First-principles data

B$_2$Pd$_2$Pt [C2] by r2SCAN+rVV10 (remark: doubtful: it includes the strain energy of another functional's geometry) => mixing enthalpy with respect to R$\bar{3}$c Pt$_3$B$_2$ and R$\bar{3}$c Pd$_3$B$_2$ -20.54 meV per atom